At the GGA-PBEsol level, LaMgGa (P6̄2m, No. 189) (DFT-r2SCAN optimised crystal structure) shows a mean Fermi velocity of 2.85 ×10⁵ m/s.
At the PBEsol on HSE06 geometries level, a Si dangling bond (backed by three N) (charge +1; 6.4 Å into the amorphous Si3N4 from the interface; nearest its centre are Si at 0.0 Å, N at 1.6 Å and N at 1.7 Å) in a stack of SiO₂/Si₃N₄ (model 2) (remark: atoms' shifts narrowly missed their lab check; one small model of the interface) shows an initial-state Si 2p binding-energy shift caused by the defect (one atom 2.6 Å from the defect's centre) of 0.91 eV, an initial-state Si 2p binding-energy shift caused by the defect (one atom 2.9 Å from the defect's centre) of 0.57 eV, an initial-state Si 2p binding-energy shift caused by the defect (one atom 3.0 Å from the defect's centre, the lower in value of 2 sorts there) of 0.54 eV, an initial-state Si 2p binding-energy shift caused by the defect (one atom 3.0 Å from the defect's centre, the higher in value of 2 sorts there) of 0.63 eV, an initial-state N 1s binding-energy shift caused by the defect (one atom 3.4 Å from the defect's centre, the lower in value of 2 sorts there) of 0.53 eV and an initial-state N 1s binding-energy shift caused by the defect (one atom 3.4 Å from the defect's centre, the higher in value of 2 sorts there) of 0.63 eV.
According to r2SCAN meta-GGA, t-phase HfO₂ (P42/nmc) with 6.25% Ca (cation-site basis) and 3.12% compensating O vacancies (O-site basis) (epitaxially strained to the (001) plane of the polar phase at 0% biaxial strain, in its own lowest-energy orientation, single Hf₃₀Ca₂O₆₂ SQS) (remark: the same calculation in r2SCAN+rVV10 missed its lab check; the tetragonal cell is distorted, and is tetragonal only on average) has a mean static permittivity (at fixed strain) of 26.9, a static permittivity normal to the film (at fixed strain, with its fourfold axis in the film's plane) of 28.1, a lowest principal static permittivity (at fixed strain) of 23.0, a middle principal static permittivity (at fixed strain) of 27.4 and a highest principal static permittivity (at fixed strain) of 30.4.
At the transition-state theory on optB88-vdW//r2SCAN+rVV10 level, the reaction O-H* + MoO2Cl2 → O-MoO2Cl* + HCl on TiN(111) terminated by a full O overlayer where the next N plane would sit, with one H per three O (0.93 nm² surface unit cell, gas-phase pressure of 10 Pa) (remark: r2SCAN+rVV10 missed its lab check on sticking probabilities; the path was followed in a higher electronic state) shows a log10 of the reverse rate constant in s⁻¹ (250 °C) of 7.1 and a log10 of the reaction probability per collision (250 °C) of -1.2.
According to HSE06 ΔSCF on r2SCAN geometries, a Zn atom (neighbours O at 1.94, 1.94 and 2.09 Å; H at 1.62 Å; nearest metal Zn at 2.85 Å; 1.62 Å from the defect) at interstitial H (charge -1; as H on metal; nearest metals Zn at 1.6 Å, Zn at 1.7 Å, In at 3.2 Å, In at 3.4 Å and Zn at 3.4 Å) in InGaZnO₄ in a low-density amorphous state at 5.53 g/cm³ (remark: not checked against measurements; a learned potential made the glass; usually not the lowest form at this charge; without the cell's charged background, about 0.2 eV higher per unit of positive charge) has a core-level Zn 2p binding-energy shift (relative to its element's mean in the defect-free film) of 0.16 eV.
At the r2SCAN+rVV10 on rev-vdW-DF2 geometries level, an ordered monolayer of the thiol C11H22S (R-SH → RS* + ½ H2, R = undec-10-enyl) on (110) face of bare molybdenum (remark: not checked against measurements; a small difference, which magnifies errors) shows a reaction energy per added molecule (on going from 3.58 to 4.09 per nm², negative if favourable) of -3.6 eV and a reaction energy per added molecule (on going from 4.09 to 4.77 per nm², negative if favourable) of -3.4 eV.
At the rev-vdW-DF2 level, an anti-aligned PtSe₂-on-SnS₂ bilayer under in-plane interlayer translation from the AbC AcB to the AbC BaC registry (stacking listed bottom to top, anions in uppercase, layers strained to a common in-plane lattice constant) (remark: not checked against measurements) shows a lattice constant of 3.695 Å, a change in the electrostatic potential step (vacuum above minus below) of -227.6 mV and a switchable 2D polarization (half the magnitude of the change in the vertical dipole per area) of 1.008 pC/m.
At the LAK on r2SCAN geometries level, an O atom (bonded to 2 In and 1 Ga; 2.95 Å from the defect) at interstitial H (charge -1; as H on metal; nearest metals Zn at 1.6 Å, In at 1.8 Å, In at 3.2 Å, In at 3.4 Å and Ga at 3.5 Å) in a-InGaZnO (In:Ga:Zn = 2:1:1) (remark: such values missed their lab check; a learned potential made the glass; usually not the lowest form at this charge; includes a lasting rearrangement of the glass) shows a quadrupole coupling C_Q of ¹⁷O of 5.31 MHz.
According to HSE06 (relaxed in HSE06), Cl on O's site in amorphous In-Zn oxide (In:Zn = 1:3) (at an O site originally bonded to Zn at 1.95 Å, Zn at 1.98 Å, Zn at 2.01 Å, In at 2.22 Å, Fermi level at the conduction band minimum, against ½Cl2 and ½O2) (remark: a learned potential made the glass; not checked against measurements; one site in one model) has a formation energy (charge +1) of 1.93 eV and a formation energy (charge -1) of 4.91 eV.
At the HSE06 hybrid DFT level, the point defect Ru_Ti in anatase TiO₂ (I4₁/amd, No. 141) (remark: less sure for a partly filled d or f shell; a charge may not be stable; the host's gap is unsure) shows a transition level above valence band (+3/+2) of 0.88 eV, a transition level below conduction band (+3/+2) of 2.81 eV, a transition level above valence band (+2/+1) of 0.91 eV, a transition level below conduction band (+2/+1) of 2.77 eV, a transition level above valence band (-1/-2) of 3.67 eV and a transition level below conduction band (-1/-2) of 0.01 eV.
At the ωB97M-V//ωB97X-D3(BJ) level, SiOCl(OH)⁻(g) → SiCl(OH)(g) + O⁻(g) (remark: not checked against measurements) shows a dissociation energy at 0 K of 5.10 eV.
According to r2SCAN ΔSCF on r2SCAN+rVV10 geometries, an I atom (in HfI3; bonded to Hf; one of 3 alike) of the adsorbed product of the step Si-H* + HfI4 → Si-HfI3* + HI on silicon (100) surface in the 2×1 reconstruction with one hydrogen atom bonded to each dimer atom (areal coverage of 0.85 per square nanometer) (remark: its lab check passed, but had no case like this; the product may have lower forms) has a core-level I 3d5/2 binding energy (from the vacuum level of the adsorbate-free surface, calibrated to one measured line) of 624.99 eV.
At the ωB97X-D3(BJ) level, gaseous [(AlH3)2]⁻ (doublet, rearranged, anion of: aluminium trihydride dimer) shows a zero-point energy of 1.082 eV, a lowest harmonic wavenumber of 15 cm-1 and a highest harmonic wavenumber of 1859 cm-1.
According to r2SCAN+rVV10, HBr(ads) on bare monoclinic-phase HfO₂(001) (coverage 0.95 per nm², reacted: split into Br (on Hf) and H (on O), 1 Br-H bond opened) (remark: the surface is metastable, as it has a lower form) has a shortest bond from adsorbate Br to surface Hf of 2.57 Å, a shortest bond from adsorbate H to surface O of 0.96 Å and a shortest hydrogen bond (O-H···Br, from the surface's H to the acceptor) of 2.49 Å.
According to transition-state theory on optB88-vdW//r2SCAN+rVV10, the reaction MoCl5 → MoCl4* + Cl* at a full inhibitor layer of butanethiol (bound by BuSH + OH* → C4H9S* + H2O; 3.0 per nm²), less one molecule per cell, on hydroxylated monoclinic ZrO₂(1̄11) with 4.5 bridging OH nm⁻² (1.33 nm² surface unit cell, gas-phase pressure of 10 Pa) (remark: not checked against measurements; from a constrained structure, not a true saddle; the product can fall back, so it assumes a further step that takes 1 s; the true top may be higher; with estimated vibrations) has a log10 of the net rate per site in s⁻¹, ignoring competing reactions (250 °C) of -2.7, a log10 of the net rate per site in s⁻¹, ignoring competing reactions (400 °C) of -2.1 and a log10 of the net rate per site in s⁻¹, ignoring competing reactions (550 °C) of -2.2.
According to PBEsol on HSE06 geometries, the point defect Hᵢ in c-BN (charge 0, spin 1/2, about C3v symmetry, nucleus: B with 4 N at 1.56 to 1.58 Å, 2.59 Å from the atom with the most spin, mean of 6 alike) has an isotropic ¹¹B hyperfine coupling a of 3.29 MHz, an axial ¹¹B hyperfine coupling b (A∥ = a + 2b) of 0.84 MHz, a quadrupole coupling eQVzz/h of ¹¹B of -0.13 MHz and a net spin on the atom (in its Voronoi cell) of 0.009 electrons.
According to r2SCAN meta-GGA, C on Al's site in α-Al2O3 (R-3c) (neutral, 1 unpaired electron, C relaxed off the site) has a displacement of C from the lattice site of 0.65 Å.
At the r2SCAN+rVV10 level, the reaction P-O + HF → P-F + H-O of one molecule with one P-O bond in phosphosilicate glass with one P to eight Si (modelled as Si32P4O74) (at one 1.55 Å bond picked as typical, with the attacked P bonded to 4 O, and the leaving O to 1 P and 1 Si at an angle of 147° to the bond, before the molecule comes) (remark: the glass is a bond-switching model) shows a Bader charge of the attacked P of 3.77 e and a Bader charge of the leaving O of -1.60 e.
According to HSE06 on r2SCAN+rVV10 geometries, antipolar orthorhombic (Pbca) HfO2 with Ti on 6.25% of the cation sites (clamped to the polar phase's (111) plane at -1% biaxial strain, in its own lowest orientation, one quasi-random Hf30Ti2O64 cell) (remark: not checked against measurements) has a calculated band gap (counting any defect levels) of 4.75 eV.
At the ωB97X-D3(BJ) level, gaseous SnHEt3⁺ (doublet, cation of: triethylhydridotin) shows a Sn-H distance (center to ligand) of 1.699 Å, a shortest Sn-C distance (center to ligand) of 2.116 Å, a longest Sn-C distance (center to ligand) of 2.466 Å, a smallest C-Sn-C angle of 97 degrees, a largest C-Sn-C angle of 121 degrees and a smallest C-Sn-H angle of 96 degrees.
At the harmonic transition-state theory on optB88-vdW//rev-vdW-DF2 level, the reaction Al(CH3CH(CH3)O)* → Al* + CH3CH(CH3)O* on Al-terminated γ-TiAl(110) (remark: the same calculation in rev-vdW-DF2 missed its lab check on barriers; the saddle has no imaginary mode on a rigid slab) shows a log10 of the forward rate constant in s⁻¹ (200 °C) of 4.4, a log10 of the forward rate constant in s⁻¹ (300 °C) of 5.7, a log10 of the forward rate constant in s⁻¹ (400 °C) of 6.6 and a log10 of the backward rate constant in s⁻¹ (300 °C, per site at unit coverages) of 9.3.
According to r2SCAN-D4//PBE0-D3(BJ), the gas-phase reaction Si(NMe2)3(OiPr) → SiH(NMe2)3 + Me2CO (remark: not checked against measurements) has an activation enthalpy at 298 K (one step) of 268.8 kJ/mol.
At the HSE06 + a hydrogenic model with r2SCAN's band mass level, In on Zn's site in wurtzite ZnO (P63mc) (remark: the host's gap may be too narrow; this method missed its lab check) shows a transition level above valence band (+1/0) of 2.51 eV and a transition level below conduction band (+1/0) of 0.03 eV. When ZnO (P63mc) is measured, the defect level below the conduction band is 63 meV (for In, donor). When ZnO (wurtzite, P63mc) is measured, the defect level below the conduction band is 63.2 meV, or 0.0632 eV (for In, donor, Zn site, liquid-helium temperature).
According to detailed balance with unit sticking on RPBE//rev-vdW-DF2, surface-bound CH₃ on silicon-terminated Mo₅Si₃(110) (remark: the same calculation in rev-vdW-DF2 missed its lab check on binding energies) has a log10 of the desorption rate constant in s⁻¹ (200 °C) of -1.2, a log10 of the desorption rate constant in s⁻¹ (300 °C) of 1.9 and a log10 of the desorption rate constant in s⁻¹ (400 °C) of 4.1.